alpha-Ga4GeO8 (C2/m)
functional: DD-RSH-CAM with spin-orbit coupling
calculated DD-RSH-CAM minimum direct gap minus fundamental gap: 0.02 eV

K6HgSe4 (P6_3mc)
functional: DD-RSH-CAM with spin-orbit coupling
calculated DD-RSH-CAM minimum direct gap minus fundamental gap: 0.00 eV

rhodium(III) iodide (C2/m)
functional: DD-RSH-CAM with spin-orbit coupling
calculated DD-RSH-CAM minimum direct gap minus fundamental gap: 0.07 eV

phoenicochroite (lead chromate oxide)
functional: DD-RSH-CAM with spin-orbit coupling
calculated DD-RSH-CAM minimum direct gap minus fundamental gap: 0.35 eV

Sr3Ga2P4 (C2/c)
functional: DD-RSH-CAM with spin-orbit coupling
calculated DD-RSH-CAM minimum direct gap minus fundamental gap: 0.08 eV

chalcopyrite CuAlSe2 (I-42d)
functional: DD-RSH-CAM with spin-orbit coupling
calculated DD-RSH-CAM minimum direct gap minus fundamental gap: 0.00 eV

ordered ZnSe0.75S0.25 (R3m)
functional: DD-RSH-CAM with spin-orbit coupling
calculated DD-RSH-CAM minimum direct gap minus fundamental gap: 0.00 eV

magnesium orthogermanate (Imma)
functional: DD-RSH-CAM with spin-orbit coupling
calculated DD-RSH-CAM minimum direct gap minus fundamental gap: 0.09 eV